Relaxed structures from a DFT study of Ag on W's site at the 1/2⟨111⟩ edge dislocation in W (Im-3m)

They can include metastable forms and reference structures, such as a clean host or a free molecule. Learned potentials proposed many of the starting structures, and made any amorphous part.

The defect in the dipole's cell (AgW608), relaxed in PBEsol with the first 428 atoms held:
609
Lattice="39.8148 0 0 0.4843 31.2347 -2.5757 0 0 7.7272" pbc="T T T"
W 0.711 15.689 -1.291
W 3.355 15.82 -1.294
W 16.659 15.759 -1.286
W 6.01 15.929 -1.294
W 14.012 15.882 -1.284
W 8.679 15.984 -1.291
W 11.351 15.967 -1.287
W 0.592 20.234 -1.29
W 3.272 20.339 -1.292
W 16.762 20.297 -1.286
W 5.967 20.417 -1.292
W 11.377 20.444 -1.288
W 14.076 20.389 -1.286
W 8.672 20.455 -1.29
W 0.388 24.712 -1.285
W 3.152 24.807 -1.289
W 16.925 24.777 -1.291
W 5.909 24.88 -1.291
W 8.663 24.918 -1.29
W 11.415 24.911 -1.289
W 14.168 24.861 -1.289
W 37.164 28.962 -1.287
W 40.011 29.091 -1.287
W 3.028 29.21 -1.289
W 17.08 29.177 -1.29
W 5.849 29.31 -1.29
W 14.257 29.289 -1.29
W 8.653 29.368 -1.291
W 11.45 29.361 -1.29
W 5.374 9.097 -0.057
W 7.901 9.272 -0.063
W 0.574 0.068 -0.001
W 17.627 0.074 -0.002
W 3.426 0.197 -0.001
W 14.772 0.211 -0.003
W 6.273 0.311 -0.003
W 11.928 0.324 0
W 9.102 0.365 -0.002
W 26.237 4.12 -0.001
W 29.012 4.095 0
W 31.789 4.123 0.001
W 23.455 4.192 0
W 34.573 4.195 0
W 20.657 4.295 0.002
W 37.372 4.295 -0.003
W 0.37 4.408 -0.006
W 17.84 4.415 0.005
W 3.21 4.536 -0.01
W 14.991 4.553 0.006
W 6.105 4.687 -0.01
W 12.079 4.715 -0.001
W 9.093 4.819 0
W 23.569 8.638 -0.002
W 26.292 8.576 -0.002
W 29.019 8.553 -0.001
W 31.748 8.574 0.001
W 34.474 8.634 0.002
W 20.855 8.729 0.001
W 37.193 8.722 -0.002
W 18.154 8.838 0.008
W 39.901 8.827 -0.008
W 2.76 8.949 -0.023
W 15.489 8.968 0.026
W 10.375 9.293 0.041
W 37.052 13.234 0.002
W 21.007 13.252 -0.003
W 18.364 13.384 -0.001
W 39.701 13.363 0
W 2.523 13.502 -0.004
W 15.731 13.528 0.002
W 5.157 13.643 -0.005
W 7.801 13.742 -0.004
W 13.098 13.666 0.002
W 10.452 13.753 0
W 39.592 17.923 -0.003
W 2.43 18.047 -0.005
W 5.097 18.148 -0.005
W 15.82 18.071 0.002
W 7.779 18.21 -0.003
W 10.468 18.217 0
W 13.151 18.166 0.002
W 39.41 22.452 0.003
W 2.308 22.552 -0.002
W 5.031 22.632 -0.004
W 15.933 22.578 -0.001
W 7.758 22.681 -0.003
W 10.486 22.687 -0.001
W 13.212 22.651 0
W 39.164 26.873 0.003
W 2.158 26.983 0
W 16.072 27.02 -0.002
W 4.952 27.076 -0.002
W 7.733 27.134 -0.003
W 10.508 27.145 -0.002
W 13.285 27.104 -0.001
W 21.919 31.124 0
W 36.119 31.087 -0.002
W 38.972 31.217 -0.001
W 12.895 9.13 0.063
W 7.845 6.914 1.249
W 25.276 1.925 1.288
W 28.078 1.872 1.288
W 30.875 1.887 1.288
W 22.458 2.027 1.288
W 33.685 1.962 1.288
W 36.509 2.071 1.286
W 19.623 2.152 1.289
W 39.346 2.193 1.285
W 2.385 2.325 1.284
W 16.77 2.29 1.288
W 13.895 2.44 1.286
W 5.261 2.468 1.286
W 8.141 2.579 1.282
W 11.014 2.568 1.288
W 28.098 6.325 1.287
W 30.85 6.332 1.288
W 22.591 6.436 1.289
W 25.346 6.362 1.287
W 33.605 6.383 1.288
W 19.829 6.534 1.292
W 36.365 6.465 1.286
W 17.058 6.646 1.3
W 39.13 6.564 1.281
W 2.091 6.674 1.271
W 4.908 6.789 1.259
W 14.248 6.765 1.31
W 11.331 6.902 1.325
W 25.418 10.831 1.284
W 28.12 10.79 1.286
W 30.826 10.796 1.288
W 33.528 10.847 1.29
W 22.728 10.913 1.284
W 36.219 10.936 1.29
W 20.054 11.022 1.287
W 38.894 11.047 1.287
W 17.401 11.149 1.293
W 1.731 11.175 1.279
W 4.355 11.326 1.27
W 14.775 11.3 1.302
W 6.958 11.479 1.267
W 9.565 11.543 1.288
W 12.173 11.461 1.306
W 38.766 15.598 1.287
W 1.592 15.734 1.284
W 17.539 15.714 1.289
W 14.896 15.844 1.292
W 4.239 15.86 1.281
W 12.24 15.945 1.29
W 6.899 15.955 1.283
W 9.57 15.986 1.287
W 1.483 20.271 1.284
W 4.169 20.369 1.283
W 6.868 20.435 1.285
W 12.278 20.431 1.289
W 14.973 20.361 1.29
W 9.574 20.457 1.287
W 1.309 24.746 1.289
W 4.072 24.835 1.286
W 15.086 24.836 1.286
W 6.828 24.898 1.285
W 9.58 24.921 1.286
W 12.332 24.899 1.287
W 38.115 29.006 1.289
W 1.141 29.131 1.288
W 18.025 29.135 1.285
W 3.97 29.246 1.286
W 6.786 29.336 1.285
W 12.383 29.343 1.285
W 15.196 29.255 1.286
W 9.586 29.374 1.285
W 3.644 8.994 2.544
W 6.228 9.16 2.504
W 8.746 9.3 2.54
W 18.579 0.028 2.575
W 1.525 0.112 2.575
W 4.377 0.238 2.574
W 15.724 0.166 2.573
W 7.218 0.338 2.571
W 12.874 0.291 2.574
W 10.042 0.362 2.574
W 27.163 4.106 2.575
W 29.937 4.099 2.576
W 32.716 4.143 2.576
W 24.384 4.164 2.575
W 35.505 4.226 2.575
W 21.591 4.258 2.577
W 38.308 4.331 2.572
W 1.313 4.449 2.568
W 18.781 4.373 2.579
W 15.946 4.505 2.583
W 4.167 4.583 2.566
W 7.089 4.737 2.574
W 13.058 4.661 2.581
W 10.076 4.81 2.566
W 24.476 8.614 2.573
W 27.2 8.563 2.574
W 29.928 8.555 2.576
W 32.656 8.59 2.577
W 21.758 8.696 2.575
W 35.381 8.661 2.577
W 19.052 8.8 2.581
W 38.098 8.755 2.572
W 0.982 8.865 2.564
W 16.375 8.921 2.593
W 13.754 9.07 2.625
W 11.222 9.255 2.642
W 35.28 13.158 2.579
W 19.244 13.339 2.574
W 37.936 13.276 2.577
W 0.766 13.408 2.574
W 16.608 13.479 2.577
W 3.401 13.55 2.571
W 13.976 13.623 2.578
W 6.037 13.683 2.571
W 11.336 13.732 2.577
W 8.685 13.758 2.573
W 0.66 17.966 2.572
W 16.705 18.033 2.577
W 3.317 18.084 2.57
W 14.043 18.138 2.578
W 5.99 18.174 2.571
W 8.675 18.219 2.573
W 11.364 18.205 2.576
W 0.498 22.487 2.577
W 16.838 22.548 2.574
W 3.215 22.581 2.572
W 14.12 22.63 2.576
W 5.939 22.653 2.572
W 8.667 22.688 2.573
W 11.395 22.68 2.575
W 40.102 26.911 2.577
W 3.09 27.016 2.574
W 17.005 26.986 2.572
W 5.88 27.1 2.573
W 8.658 27.144 2.573
W 11.433 27.137 2.574
W 14.212 27.08 2.574
W 37.07 31.13 2.574
W 20.015 31.216 2.575
W 3.022 6.712 3.841
W 5.87 6.835 3.829
W 5.223 11.382 3.842
W 7.826 11.514 3.846
W 26.212 1.9 3.864
W 29.01 1.869 3.864
W 31.81 1.906 3.864
W 23.399 1.989 3.863
W 34.625 1.996 3.863
W 20.57 2.109 3.864
W 37.454 2.111 3.861
W 0.48 2.236 3.86
W 17.724 2.243 3.864
W 3.342 2.372 3.86
W 14.856 2.39 3.862
W 6.223 2.512 3.862
W 11.973 2.532 3.86
W 9.099 2.584 3.859
W 26.263 6.345 3.862
W 29.015 6.322 3.863
W 31.768 6.345 3.864
W 23.51 6.408 3.863
W 34.524 6.407 3.863
W 20.75 6.499 3.866
W 37.286 6.497 3.86
W 0.238 6.599 3.854
W 17.984 6.607 3.872
W 15.193 6.724 3.884
W 8.96 6.919 3.85
W 12.319 6.864 3.899
W 26.318 10.813 3.861
W 29.022 10.786 3.862
W 31.728 10.808 3.864
W 23.624 10.882 3.859
W 34.427 10.874 3.866
W 20.943 10.983 3.861
W 37.113 10.971 3.865
W 18.283 11.105 3.866
W 39.78 11.088 3.86
W 2.609 11.222 3.852
W 15.648 11.246 3.874
W 13.041 11.413 3.883
W 10.437 11.53 3.874
W 37.005 15.508 3.865
W 39.646 15.643 3.862
W 18.419 15.668 3.863
W 2.473 15.778 3.858
W 15.778 15.802 3.867
W 5.124 15.897 3.857
W 13.127 15.916 3.867
W 7.788 15.974 3.86
W 10.46 15.981 3.864
W 39.518 20.195 3.863
W 2.377 20.306 3.859
W 15.868 20.331 3.865
W 5.068 20.395 3.859
W 7.77 20.447 3.861
W 13.178 20.412 3.865
W 10.476 20.453 3.863
W 39.28 24.678 3.868
W 2.231 24.778 3.863
W 16.005 24.808 3.861
W 4.99 24.859 3.861
W 7.746 24.911 3.861
W 10.498 24.919 3.862
W 13.25 24.882 3.862
W 39.063 29.049 3.864
W 18.971 29.092 3.86
W 2.086 29.171 3.863
W 16.137 29.217 3.861
W 4.91 29.28 3.861
W 13.319 29.319 3.861
W 7.72 29.356 3.861
W 10.518 29.371 3.861
W 16.676 0.12 5.149
W 5.325 0.277 5.149
W 13.822 0.253 5.149
W 8.161 0.356 5.148
W 36.438 4.259 5.149
W 39.246 4.369 5.146
W 2.259 4.491 5.142
W 5.133 4.634 5.141
W 11.078 4.768 5.137
W 25.384 8.593 5.149
W 39.001 8.79 5.146
W 1.873 8.905 5.135
W 4.513 9.043 5.108
W 7.064 9.223 5.073
W 20.125 13.295 5.148
W 1.645 13.455 5.149
W 4.278 13.598 5.146
W 6.918 13.717 5.147
W 38.711 17.879 5.149
W 1.544 18.008 5.147
W 4.206 18.118 5.146
W 6.884 18.195 5.147
W 4.122 22.608 5.147
W 6.848 22.669 5.148
W 17.939 26.949 5.147
W 6.806 27.119 5.148
W 9.583 27.148 5.149
W 15.141 27.052 5.149
W 39.438 0.025 5.15
W 2.475 0.155 5.151
W 10.984 0.347 5.151
W 25.311 4.14 5.151
W 28.088 4.098 5.151
W 30.863 4.108 5.152
W 22.524 4.224 5.152
W 33.644 4.167 5.151
W 19.72 4.334 5.154
W 16.896 4.459 5.158
W 14.028 4.606 5.156
W 8.095 4.783 5.159
W 28.11 8.556 5.15
W 30.838 8.562 5.152
W 33.565 8.611 5.153
W 22.663 8.666 5.15
W 36.287 8.69 5.151
W 19.952 8.763 5.154
W 17.263 8.878 5.163
W 14.616 9.017 5.187
W 12.057 9.2 5.225
W 9.556 9.3 5.156
W 36.167 13.195 5.154
W 38.819 13.319 5.152
W 17.486 13.431 5.151
W 14.854 13.577 5.154
W 12.218 13.703 5.154
W 9.568 13.762 5.15
W 17.589 17.992 5.153
W 14.932 18.106 5.154
W 9.572 18.221 5.15
W 12.259 18.189 5.153
W 1.403 22.52 5.151
W 15.027 22.606 5.151
W 9.577 22.69 5.15
W 12.304 22.668 5.151
W 38.225 26.834 5.155
W 1.223 26.947 5.152
W 4.022 27.047 5.15
W 12.358 27.123 5.15
W 35.168 31.045 5.15
W 20.968 31.17 5.151
W 38.021 31.173 5.15
W 27.145 1.883 6.44
W 29.943 1.875 6.44
W 32.746 1.932 6.439
W 24.338 1.955 6.439
W 35.567 2.032 6.438
W 21.515 2.067 6.44
W 18.675 2.197 6.44
W 38.399 2.151 6.436
W 1.431 2.28 6.436
W 15.814 2.339 6.439
W 4.301 2.42 6.437
W 12.933 2.49 6.436
W 7.182 2.55 6.436
W 10.057 2.582 6.439
W 27.181 6.332 6.438
W 29.933 6.325 6.439
W 24.428 6.383 6.439
W 32.686 6.362 6.44
W 35.444 6.435 6.438
W 21.671 6.467 6.441
W 38.208 6.53 6.435
W 1.163 6.636 6.426
W 18.907 6.569 6.446
W 3.961 6.749 6.413
W 6.849 6.882 6.393
W 27.219 10.799 6.437
W 29.924 10.788 6.439
W 32.629 10.825 6.441
W 21.835 10.947 6.436
W 24.52 10.855 6.435
W 35.324 10.903 6.442
W 38.005 11.008 6.439
W 0.849 11.131 6.433
W 19.167 11.063 6.44
W 16.523 11.196 6.447
W 3.483 11.273 6.424
W 6.089 11.435 6.417
W 8.694 11.537 6.429
W 37.886 15.553 6.44
W 16.128 6.685 6.456
W 13.293 6.811 6.466
W 10.273 6.922 6.451
W 13.906 11.357 6.457
W 11.304 11.501 6.455
W 27.276 19.727 -1.296
W 29.878 19.721 -1.279
W 32.495 19.819 -1.259
W 24.674 19.873 -1.319
W 22.065 20.042 -1.302
W 35.104 19.977 -1.272
W 37.744 20.111 -1.282
W 19.423 20.18 -1.292
W 25.319 24.41 -1.333
W 34.64 24.494 -1.26
W 22.473 24.558 -1.311
W 37.434 24.605 -1.275
W 19.689 24.676 -1.298
W 25.674 28.74 -1.29
W 28.546 28.656 -1.285
W 31.422 28.702 -1.284
W 34.302 28.829 -1.285
W 22.79 28.899 -1.29
W 19.924 29.046 -1.291
W 28.556 24.319 -1.239
W 31.759 24.381 -1.233
W 26.517 22.024 -0.133
W 29.025 13.023 -0.001
W 31.712 13.049 0.003
W 23.664 13.135 -0.006
W 26.338 13.053 -0.004
W 34.389 13.127 0.003
W 26.373 17.53 -0.007
W 29.028 17.485 0
W 31.671 17.537 0.006
W 23.738 17.662 -0.01
W 34.312 17.651 0.007
W 21.106 17.809 -0.005
W 36.947 17.79 0.002
W 18.47 17.947 0
W 29.002 21.963 0.026
W 23.965 22.218 -0.048
W 34.069 22.206 0.042
W 36.718 22.337 0.017
W 21.326 22.364 -0.02
W 18.643 22.482 -0.005
W 27.548 26.45 0.005
W 30.531 26.475 0.006
W 24.587 26.623 -0.011
W 33.478 26.619 0.013
W 21.709 26.783 -0.011
W 36.342 26.752 0.01
W 18.878 26.911 -0.005
W 27.612 30.892 0
W 30.435 30.888 0.003
W 24.777 30.985 -0.002
W 33.272 30.97 0.002
W 31.504 22.034 0.101
W 26.307 24.363 1.245
W 25.467 15.322 1.282
W 28.135 15.261 1.285
W 30.809 15.271 1.291
W 22.816 15.438 1.282
W 33.471 15.35 1.294
W 36.122 15.467 1.291
W 20.176 15.573 1.285
W 28.15 19.705 1.278
W 30.756 19.747 1.314
W 25.542 19.822 1.258
W 33.36 19.87 1.313
W 22.94 19.99 1.268
W 35.979 20.024 1.3
W 20.309 20.137 1.28
W 38.628 20.154 1.29
W 17.651 20.26 1.288
W 29.728 24.321 1.337
W 32.741 24.419 1.325
W 23.417 24.516 1.258
W 35.578 24.531 1.311
W 20.615 24.638 1.273
W 38.358 24.641 1.296
W 17.847 24.746 1.283
W 26.633 28.7 1.287
W 29.502 28.655 1.295
W 32.381 28.74 1.29
W 23.752 28.844 1.286
W 35.259 28.874 1.291
W 20.876 28.999 1.285
W 27.338 21.969 2.468
W 24.826 22.159 2.503
W 22.213 22.32 2.549
W 27.234 13.038 2.572
W 29.922 13.025 2.576
W 24.554 13.103 2.57
W 32.607 13.07 2.579
W 21.891 13.21 2.571
W 27.255 17.508 2.569
W 29.91 17.484 2.577
W 24.62 17.617 2.568
W 32.553 17.572 2.584
W 35.191 17.697 2.582
W 21.984 17.758 2.568
W 37.828 17.835 2.576
W 19.351 17.903 2.575
W 32.342 22.103 2.649
W 34.943 22.251 2.609
W 19.54 22.445 2.566
W 37.61 22.376 2.586
W 28.54 26.419 2.587
W 31.533 26.525 2.585
W 25.569 26.557 2.568
W 22.66 26.735 2.564
W 34.439 26.668 2.589
W 37.286 26.794 2.583
W 19.818 26.871 2.568
W 25.725 30.946 2.573
W 28.555 30.878 2.577
W 31.379 30.908 2.579
W 34.221 31.007 2.576
W 22.876 31.073 2.575
W 29.817 21.952 2.688
W 23.807 19.929 3.838
W 27.326 24.295 3.83
W 24.358 24.478 3.827
W 21.543 24.598 3.845
W 26.356 15.294 3.858
W 29.026 15.258 3.863
W 31.697 15.293 3.867
W 23.698 15.396 3.856
W 34.356 15.387 3.868
W 21.056 15.527 3.859
W 29.025 19.688 3.862
W 26.424 19.785 3.85
W 31.627 19.779 3.897
W 34.23 19.926 3.884
W 21.188 20.092 3.853
W 36.862 20.068 3.872
W 18.539 20.221 3.861
W 30.817 24.341 3.914
W 33.704 24.46 3.896
W 36.51 24.568 3.88
W 18.768 24.712 3.856
W 27.589 28.669 3.862
W 30.461 28.668 3.871
W 24.711 28.792 3.862
W 33.343 28.784 3.866
W 21.832 28.949 3.861
W 36.215 28.92 3.866
W 25.63 22.102 5.045
W 28.129 13.026 5.15
W 25.446 13.077 5.146
W 22.776 13.171 5.146
W 28.14 17.483 5.149
W 25.493 17.568 5.141
W 22.861 17.709 5.142
W 20.23 17.857 5.149
Ag 28.168 21.992 5.096
W 23.083 22.27 5.115
W 20.433 22.405 5.139
W 17.741 22.516 5.147
W 26.553 26.495 5.149
W 23.623 26.681 5.141
W 20.761 26.828 5.142
W 26.67 30.915 5.149
W 30.818 13.035 5.153
W 33.499 13.096 5.155
W 30.794 17.504 5.159
W 33.434 17.608 5.159
W 36.07 17.744 5.155
W 33.207 22.157 5.208
W 35.83 22.296 5.174
W 38.508 22.413 5.159
W 29.536 26.429 5.152
W 32.509 26.572 5.169
W 35.393 26.71 5.163
W 29.494 30.879 5.154
W 32.324 30.935 5.154
W 23.828 31.028 5.15
W 30.7 21.991 5.263
W 27.246 15.275 6.436
W 29.918 15.26 6.442
W 32.585 15.319 6.445
W 24.583 15.357 6.433
W 35.24 15.426 6.443
W 21.936 15.482 6.434
W 19.297 15.62 6.438
